Computed values

HSE06 run on CuIr₃La₂P₄ (C222), Mn atom occupying an Ir lattice site (Mn_Ir) (4-fold site), 1 in 9 finished: average DOS within approximately ±0.4 eV of the Fermi level = 0.261 states/eV per atom, DOS spin polarization near E_F = 2.37 %, M_tot per cell = 4.417 μB, largest on-site spin moment = 4.174 μB
LDA run on YBaB₁₂ (P4/mmm), neutral interstitial Y (Yᵢ), 28-atom cell finished: average DOS within approximately ±0.4 eV of the Fermi level = 0.156 states/eV per atom
r2SCAN+rVV10 run on bcc elemental iron (Im-3m) finished: average DOS within approximately ±0.4 eV of the Fermi level = 0.756 states/eV per atom, DOS spin polarization near E_F = -61.14 %, largest on-site spin moment = 2.775 μB [observed: ordered moment 2.2 μB (bcc, for Fe, 0 K, neutron diffraction)]
HSE06 run on W₄SrO₁₂ (Im-3m), neutral interstitial O (Oᵢ), 34-atom cell finished: average DOS within approximately ±0.4 eV of the Fermi level = 0.289 states/eV per atom
HSE06 run on ZnAgPd₂ (P4/mmm), neutral Ag monovacancy (V_Ag), 32-atom cell finished: average DOS within approximately ±0.4 eV of the Fermi level = 0.191 states/eV per atom
HSE06 run on Cu₃AsS₄ (P-43m), Ir atom occupying an As lattice site (Ir_As), 1 in 4 finished: average DOS within approximately ±0.4 eV of the Fermi level = 0.073 states/eV per atom
r2SCAN+SOC run on A15 V₃Ge (Pm-3n), neutral Ge monovacancy (v_Ge), 32-atom cell finished: average DOS within approximately ±0.4 eV of the Fermi level = 1.237 states/eV per atom
vdW-DF3-opt1 run on Al₆Pd₅ (C2/m) finished: average DOS within approximately ±0.4 eV of the Fermi level = 0.313 states/eV per atom
HISS run on Ga₅Ba₅Si (P-6m2) (remark: doubtful) finished: average DOS within approximately ±0.4 eV of the Fermi level = 0.244 states/eV per atom
OFR2 run on Ta2RuCo5 (Cmmm), W substituting for Ta, 1 in 8 finished: average DOS within approximately ±0.4 eV of the Fermi level = 0.999 states/eV per atom
r2SCAN-L run on SrGa3Al4 (P4/mmm), Ge substituting for Al, 1 in 16 finished: average DOS within approximately ±0.4 eV of the Fermi level = 0.270 states/eV per atom
HSE06 run on TaPd2 (Immm), Ti substituting for Ta, 1 in 9 finished: average DOS within approximately ±0.4 eV of the Fermi level = 0.467 states/eV per atom
r2SCAN+rVV10 run on Pt₂Co₅Rh (I4/mmm), neutral Rh-on-Co antisite defect (Rh_Co) (next to 8 Co and 4 Pt), 32-atom cell finished: average DOS within approximately ±0.4 eV of the Fermi level = 0.867 states/eV per atom, DOS spin polarization near E_F = -65.73 %, M_tot per cell = 46.94 μB, largest on-site spin moment = 2.183 μB
PBEsol run on Cu₂PtCo (P4mm) finished: average DOS within approximately ±0.4 eV of the Fermi level = 0.784 states/eV per atom, DOS spin polarization near E_F = -46.93 %, largest on-site spin moment = 1.708 μB
BEEF-vdW run on Pd₃Co₃Fe₂ (P-4m2) finished: average DOS within approximately ±0.4 eV of the Fermi level = 0.805 states/eV per atom, DOS spin polarization near E_F = -62.58 %, largest on-site spin moment = 2.995 μB
HSE06 run on Co₃Si (P6₃/mmc), Cu atom occupying a Co lattice site (Cu_Co), 1 in 18 finished: average DOS within approximately ±0.4 eV of the Fermi level = 0.435 states/eV per atom